Simulation summary

## Eu2Fe2CoGe5 (Ibam)
PBE+U results
formation energy: -0.31 eV per atom

## HfSnS3Se (#156)
PBE+D3(BJ) results
formation energy: -1.03 eV per atom

## Ta5VN6 (#174)
PBEsol results
formation energy: -1.32 eV per atom

## rutile NbO2 (P42/mnm)
LDA results
formation energy: -2.96 eV per atom
lab value: formation enthalpy -797 kJ/mol (rutile type)

## Pb2HfRuO6 (#12)
PBEsol results
formation energy: -1.86 eV per atom

## Ta5Al2C3 (#166)
PBEsol results
formation energy: -0.61 eV per atom

## Rb2GdAgCl6 (#225)
PBE+U results
formation energy: -2.20 eV per atom

## CrMn3Ge4 (#146)
PBE results
formation energy: -0.08 eV per atom

## MnFePtPd (#47)
PBE results
remark: doubtful: it includes the strain energy of another functional's geometry
formation energy: -0.19 eV per atom

## ZnGePAs (R3m)
WC results
remark: doubtful: it includes the strain energy of another functional's geometry
formation energy: -0.05 eV per atom

## Sn2GeSe3 (#164)
PBE results
formation energy: -0.36 eV per atom

## Al5Sb4As (#82)
PET-MAD-S 1.6+D3(BJ) (machine-learned potential) results
formation energy: -0.29 eV per atom